Calculated properties

F6 Hg3 S2 Sn1 [P-3m1]; r2SCAN+SOC; spin splitting of the valence band: 0.00 meV; valence-band spin-splitting constant: 0.00 eV Å; magnitude of the conduction-band spin splitting: 0.00 meV; spin-splitting parameter α of the conduction band: 0.00 eV Å
Br2 Sr1 [P4/n]; r2SCAN+SOC; spin splitting of the valence band: 0.00 meV; valence-band spin-splitting constant: 0.00 eV Å; magnitude of the conduction-band spin splitting: 0.00 meV; spin-splitting parameter α of the conduction band: 0.00 eV Å
Cl1 F2 Na1 Pb1 [Cmcm]; r2SCAN+SOC; spin splitting of the valence band: 0.00 meV; valence-band spin-splitting constant: 0.00 eV Å; magnitude of the conduction-band spin splitting: 0.00 meV; spin-splitting parameter α of the conduction band: 0.00 eV Å
NaAuF6 [R-3]; r2SCAN+SOC; spin splitting of the valence band: 0.00 meV; valence-band spin-splitting constant: 0.00 eV Å; magnitude of the conduction-band spin splitting: 0.00 meV; spin-splitting parameter α of the conduction band: 0.00 eV Å
RbLiSeO3·2H2O [P1]; r2SCAN+SOC; spin splitting of the valence band: 0.00 meV; magnitude of the conduction-band spin splitting: 0.00 meV; spin-splitting parameter α of the conduction band: 0.08 eV Å
Al1 Au1 Te2 [P4_2/m]; r2SCAN+SOC; spin splitting of the valence band: 0.00 meV; valence-band spin-splitting constant: 0.00 eV Å; magnitude of the conduction-band spin splitting: 0.00 meV; spin-splitting parameter α of the conduction band: 0.00 eV Å
Ir1 Sn1 V1 [F-43m]; r2SCAN+SOC; spin splitting of the valence band: 0.00 meV; valence-band spin-splitting constant: 0.07 eV Å; magnitude of the conduction-band spin splitting: 0.00 meV
Ba3P3O10Cl [Pca21]; r2SCAN+SOC; spin splitting of the valence band: 0.00 meV; magnitude of the conduction-band spin splitting: 0.00 meV
K3 Li1 Na2 O6 Te1 [Cc]; r2SCAN+SOC; spin splitting of the valence band: 1 meV; magnitude of the conduction-band spin splitting: 0.00 meV
C12H14N2O10U [P-1]; r2SCAN+SOC; spin splitting of the valence band: 0.00 meV; valence-band spin-splitting constant: 0.00 eV Å; magnitude of the conduction-band spin splitting: 0.00 meV; spin-splitting parameter α of the conduction band: 0.00 eV Å
NaMg4P3 [R-3m]; r2SCAN+SOC; spin splitting of the valence band: 0.00 meV; valence-band spin-splitting constant: 0.00 eV Å; magnitude of the conduction-band spin splitting: 0.00 meV; spin-splitting parameter α of the conduction band: 0.00 eV Å
Ca1 Cl3 H1 [P2_1/c]; r2SCAN+SOC; spin splitting of the valence band: 0.00 meV; valence-band spin-splitting constant: 0.00 eV Å; magnitude of the conduction-band spin splitting: 0.00 meV; spin-splitting parameter α of the conduction band: 0.00 eV Å
Sr2Ca(BO3)2 [C2/m]; r2SCAN+SOC; spin splitting of the valence band: 0.00 meV; valence-band spin-splitting constant: 0.00 eV Å; magnitude of the conduction-band spin splitting: 0.00 meV; spin-splitting parameter α of the conduction band: 0.00 eV Å
Ce2 Hf1 P6 Sr3 [C2/m]; r2SCAN+SOC; spin splitting of the valence band: 0.00 meV; valence-band spin-splitting constant: 0.00 eV Å; magnitude of the conduction-band spin splitting: 0.00 meV; spin-splitting parameter α of the conduction band: 0.00 eV Å
Ca2 Ga1 In1 S5 [Cmc2_1]; r2SCAN+SOC; spin splitting of the valence band: 5 meV; valence-band spin-splitting constant: 0.07 eV Å; magnitude of the conduction-band spin splitting: 0.00 meV
C15H18Cl2O [C2]; r2SCAN+SOC; spin splitting of the valence band: 0.00 meV; magnitude of the conduction-band spin splitting: 0.00 meV
C16H13Cl2P [P-1]; r2SCAN+SOC; spin splitting of the valence band: 0.00 meV; valence-band spin-splitting constant: 0.00 eV Å; magnitude of the conduction-band spin splitting: 0.00 meV; spin-splitting parameter α of the conduction band: 0.00 eV Å
Hf2Ir2BiSb [Pm]; r2SCAN+SOC; spin splitting of the valence band: 15 meV; valence-band spin-splitting constant: 0.20 eV Å; magnitude of the conduction-band spin splitting: 0.00 meV; spin-splitting parameter α of the conduction band: 0.06 eV Å
wurtzite InN; r2SCAN+SOC; spin splitting of the valence band: 1 meV; magnitude of the conduction-band spin splitting: 0.00 meV; spin-splitting parameter α of the conduction band: 0.21 eV Å
Cl12 Rb4 Rh1 Sb1 [P4/mmm]; r2SCAN+SOC; spin splitting of the valence band: 0.00 meV; valence-band spin-splitting constant: 0.00 eV Å; magnitude of the conduction-band spin splitting: 0.00 meV; spin-splitting parameter α of the conduction band: 0.00 eV Å
Bi1 Cr2 Cs1 O8 [C2/m]; r2SCAN+SOC; spin splitting of the valence band: 0.00 meV; valence-band spin-splitting constant: 0.00 eV Å; magnitude of the conduction-band spin splitting: 0.00 meV; spin-splitting parameter α of the conduction band: 0.00 eV Å
C8H20Br4N2Pb [P2_1/c]; r2SCAN+SOC; spin splitting of the valence band: 0.00 meV; valence-band spin-splitting constant: 0.00 eV Å; magnitude of the conduction-band spin splitting: 0.00 meV; spin-splitting parameter α of the conduction band: 0.00 eV Å
BaMg2(PO4)2 [R-3]; r2SCAN+SOC; spin splitting of the valence band: 0.00 meV; valence-band spin-splitting constant: 0.00 eV Å; magnitude of the conduction-band spin splitting: 0.00 meV; spin-splitting parameter α of the conduction band: 0.00 eV Å
As2 Ca1 Cs2 Mg1 [P-4m2]; r2SCAN+SOC; spin splitting of the valence band: 0.00 meV; magnitude of the conduction-band spin splitting: 0.00 meV; spin-splitting parameter α of the conduction band: 0.05 eV Å